LiLa2PuS5 (Cmc21)
functional: HSE
calculated band gap: 1.45 eV